Calculated properties

- CaAg2 (#74), under biaxial strain of -2% in the (001) plane: CHGNet 0.3.0 (machine-learned potential) energy relative to the unstrained cell 1.997 meV/atom, mean in-plane stress, positive in tension -0.710 GPa